Calculated properties

Formula & Symmetry & Case & expt. & Theory & Remark & Theoretical band gap E$_{g}$ [eV] \\
\hline
trigonal Zn$_{7}$HgS$_{7}$Se & No. 156 & - & - & r2SCAN & - & 0.71 \\
tetragonal AgCuMg$_{6}$ & No. 139 & - & - & MN12-L & - & 0.00 \\
hexagonal VSe & No. 194 & +2% axial strain in the [0001] direction & - & r²SCAN-L & not the ground state & 0.00 \\
CdHg3ZnTe5 & Imm2 & at 2 GPa & - & r²SCAN0 & - & 1.46 \\
trigonal Al$_{3}$Pt & No. 164 & lattice parameters set to CuAl$_{3}$ values & - & revTPSS & - & 0.00 \\
orthorhombic AuRbCsP & No. 40 & - & - & HSE06 & - & 1.58 \\
H3S2 & P1 & at 1.5 GPa & - & HSE06+D3 & - & 4.81 \\
Mg3HgTe4 & P-43m & at 4 GPa & - & PBEsol & - & 1.33 \\
rhombohedral YRbSeTe & No. 160 & - & - & HSE06 & - & 2.19 \\
cubic AlGa$_{3}$N$_{4}$ & No. 215 & +1.6% [001] uniaxial strain, lateral dimensions fixed & Al0.25Ga0.75N (alloy): optical gap = 4.2 eV (film, nanostructure, 10 K, approximate absorption edge, waveguide layer in GaN quantum dot heterostructure, photoluminescence excitation) & HSE06 & - & 3.49 \\
Ce2Rh & R-3m & - & - & HSE06 & - & 0.00 \\
monoclinic Th$_{4}$N$_{4}$ClF$_{3}$ & No. 8 & - & - & DD-RSH-CAM & - & 4.06 \\